DFT results

Formula & System & Method & Remark & Change in work function due to adsorption [eV] & Largest harmonic frequency of the adsorbed species [cm-1] \\
\hline
atomic Cl coadsorbed with a pre-existing C adlayer (8.6 atoms nm⁻²) on Al-terminated Al$_3$Ti(110) & 1.4 nm² cell & rev-vdW-DF2 & the surface itself rearranges; the layer rearranges into a lower form than its reference; may include a further rebuilding of the surface & -0.07 & 250 \\